First-principles data

compound	symmetry	system	theory	result
Ba$_3$Pb$_5$	No. 63	gallium at the lead position (Ga$_{\mathrm{Pb}}$) (11-fold site), substituted fraction x = 1/20	DFT (PBEsol)	DOS within ~0.4 eV of E$_F$ 0.490 states/eV per atom
ordered TaTi$_3$Si$_{2.5}$Ge$_{1.5}$	No. 6	niobium at the tantalum position (Nb$_{\mathrm{Ta}}$) (next to 3 Ge, 5 Si, 2 Ta and 2 Ti), substituted fraction x = 1/4	DFT (PBEsol)	DOS within ~0.4 eV of E$_F$ 0.613 states/eV per atom
Rh$_2$AgSi	No. 123	gallium at the silicon position (Ga$_{\mathrm{Si}}$), substituted fraction x = 1/8	SOGGA11	DOS within ~0.4 eV of E$_F$ 0.516 states/eV per atom
Hf$_5$GaSb$_3$	No. 193	-	SCAN	DOS within ~0.4 eV of E$_F$ 0.386 states/eV per atom
CaZn$_2$Si$_2$	No. 139	-	BEEF-vdW	DOS within ~0.4 eV of E$_F$ 0.226 states/eV per atom
SrAu2Al	Cmcm	-	DFT (PBEsol)	DOS within ~0.4 eV of E$_F$ 0.449 states/eV per atom
6H-BaFeO$_3$	-	europium at the barium position (Eu$_{\mathrm{Ba}}$) (site 2 of 2), substituted fraction x = 1/6	DFT (PBEsol)	DOS within ~0.4 eV of E$_F$ 0.527 states/eV per atom; spin polarization near the Fermi level 15.70 %; net μ$_{spin}$ per cell 25.96 μB; largest single-site spin moment (m$_{max}$) 6.453 μB
Ni$_9$Al$_2$Ge	No. 123	neutral vacancy on the nickel sublattice (V$_{\mathrm{Ni}}$) (site 1 of 4), supercell of 48 atoms	DFT (PBEsol)	DOS within ~0.4 eV of E$_F$ 0.940 states/eV per atom; spin polarization near the Fermi level -16.94 %; net μ$_{spin}$ per cell 5.366 μB; largest single-site spin moment (m$_{max}$) 0.222 μB
Sr$_2$FeNiO$_6$	No. 225	copper at the iron position (Cu$_{\mathrm{Fe}}$), substituted fraction x = 1/4	DFT (PBEsol)	DOS within ~0.4 eV of E$_F$ 0.647 states/eV per atom; largest single-site spin moment (m$_{max}$) 2.453 μB
Ba2CaBiO6	R-3	-	vdW-DF2	DOS within ~0.4 eV of E$_F$ 0.899 states/eV per atom
ordered Hf$_{0.5}$Zr$_{0.5}$SeTe	No. 8	-	r2SCAN+D3(BJ)	DOS within ~0.4 eV of E$_F$ 0.166 states/eV per atom
Au$_2$Ag	No. 70	cadmium at the silver position (Cd$_{\mathrm{Ag}}$), substituted fraction x = 1/8	r2SCAN meta-GGA	DOS within ~0.4 eV of E$_F$ 0.279 states/eV per atom
VWTaC$_3$	No. 156	titanium at the vanadium position (Ti$_{\mathrm{V}}$), substituted fraction x = 1/4	r2SCAN meta-GGA	DOS within ~0.4 eV of E$_F$ 0.422 states/eV per atom
Hf$_3$NbMo$_2$N$_6$	No. 146	neutral vacancy on the nitrogen sublattice (V$_{\mathrm{N}}$) (site 1 of 2), supercell of 48 atoms	DFT (PBEsol)	DOS within ~0.4 eV of E$_F$ 0.314 states/eV per atom
MoCoGa	No. 107	-	HSE06 hybrid DFT	DOS within ~0.4 eV of E$_F$ 0.468 states/eV per atom; spin polarization near the Fermi level -47.09 %; largest single-site spin moment (m$_{max}$) 1.611 μB
MgHf$_2$Ga$_9$	No. 123	neutral vacancy on the hafnium sublattice (V$_{\mathrm{Hf}}$), supercell of 24 atoms	r2SCAN meta-GGA	DOS within ~0.4 eV of E$_F$ 0.375 states/eV per atom
Sc$_6$O$_5$	No. 12	neutral vacancy on the scandium sublattice (V$_{\mathrm{Sc}}$) (site 1 of 2), supercell of 33 atoms	DFT (PBEsol)	DOS within ~0.4 eV of E$_F$ 0.431 states/eV per atom
ordered TaMoS$_{1.5}$Se$_{2.5}$	No. 156	neutral sulfur-on-selenium antisite (S$_{\mathrm{Se}}$) (site 1 of 5), supercell of 48 atoms	r2SCAN+rVV10	DOS within ~0.4 eV of E$_F$ 0.352 states/eV per atom
V$_5$Se$_4$	No. 87	cobalt at the vanadium position (Co$_{\mathrm{V}}$) (12-fold site), substituted fraction x = 1/15	HSE06 hybrid DFT	DOS within ~0.4 eV of E$_F$ 0.448 states/eV per atom
PdCo$_2$NiGe$_2$	No. 156	iron at the nickel position (Fe$_{\mathrm{Ni}}$), substituted fraction x = 1/6	HSE06 hybrid DFT	DOS within ~0.4 eV of E$_F$ 0.229 states/eV per atom; spin polarization near the Fermi level -10.14 %; largest single-site spin moment (m$_{max}$) 2.458 μB
Ta$_2$Mo$_2$C$_3$	No. 2	-	r2SCAN meta-GGA	DOS within ~0.4 eV of E$_F$ 0.387 states/eV per atom
YScGa	No. 62	-	r2SCAN-L	DOS within ~0.4 eV of E$_F$ 0.974 states/eV per atom
Y$_5$Ir$_3$	No. 9	-	DFT (PBEsol)	DOS within ~0.4 eV of E$_F$ 0.740 states/eV per atom
Zr$_2$RuPt$_3$Si$_4$	No. 115	neutral ruthenium-on-platinum antisite (Ru$_{\mathrm{Pt}}$) (4-fold site), supercell of 30 atoms	r2SCAN+D3(BJ)-ATM	DOS within ~0.4 eV of E$_F$ 0.460 states/eV per atom
PtAg$_7$	No. 225	-	r2SCAN meta-GGA	DOS within ~0.4 eV of E$_F$ 0.231 states/eV per atom
TiGa$_6$	No. 194	neutral gallium-on-titanium antisite (Ga$_{\mathrm{Ti}}$), supercell of 28 atoms	r2SCAN+D3(BJ)-ATM+SOC	DOS within ~0.4 eV of E$_F$ 0.334 states/eV per atom
PdNiSn	P21/m	-	DFT (PBEsol)	DOS within ~0.4 eV of E$_F$ 0.435 states/eV per atom
ZrIr$_2$Cu	No. 123	neutral vacancy on the zirconium sublattice (V$_{\mathrm{Zr}}$), supercell of 32 atoms	HISS	DOS within ~0.4 eV of E$_F$ 0.560 states/eV per atom
Zr$_5$Pb$_3$	No. 193	-	DFT (PBEsol)	DOS within ~0.4 eV of E$_F$ 0.718 states/eV per atom
Ta$_4$Mo$_2$RuCo	No. 166	tungsten at the molybdenum position (W$_{\mathrm{Mo}}$), substituted fraction x = 1/8	HSE06 hybrid DFT	DOS within ~0.4 eV of E$_F$ 0.289 states/eV per atom; spin polarization near the Fermi level 22.98 %; net μ$_{spin}$ per cell 5.308 μB; largest single-site spin moment (m$_{max}$) 1.844 μB
Mn$_5$ZnGa$_4$	No. 123	germanium at the gallium position (Ge$_{\mathrm{Ga}}$) (site 1 of 2), Ge doping level: 12.5%	DFT-LDA	DOS within ~0.4 eV of E$_F$ 0.669 states/eV per atom; spin polarization near the Fermi level -25.17 %; net μ$_{spin}$ per cell 23.16 μB; largest single-site spin moment (m$_{max}$) 2.395 μB
NpSi$_3$	No. 123	neutral vacancy on the silicon sublattice (V$_{\mathrm{Si}}$) (site 2 of 2), supercell of 32 atoms	DFT-LDA	DOS within ~0.4 eV of E$_F$ 1.304 states/eV per atom; spin polarization near the Fermi level 1.44 %; largest single-site spin moment (m$_{max}$) 2.284 μB